crystal, space group, theory, mean atomic volume [Å³ per atom]
Ba2O6SrW, C2/m, r2SCAN meta-GGA, 15.8
AlNbO14P4, P2_1, r2SCAN meta-GGA, 13.3
Bi15O8Se16Tc, P4mm, r²SCAN+rVV10, 23.9
Fe3NiSi4, R3, r2SCAN meta-GGA, 10.8